DFT results

When Zr$_2$AgZn (space group P4/mmm, #123) is calculated with HSE06, the bulk modulus is 105 GPa.
When CsNO$_2$ (space group Imm2, #44) is calculated with r²SCAN (remark: doubtful), the hole mass (harmonic mean over directions) is 2.946 m_e.
We ran r²SCAN+D3(BJ) on TlGaSSe (space group P63mc) (+1.2% biaxial strain in the (0001) plane) and found that its lowest optical phonon at the zone centre (negative if imaginary) is 17.16 cm⁻¹.
When TiTaSi$_2$ (space group Immm, #71) is calculated with PBEsol, the volume is 14.8 Å³/atom.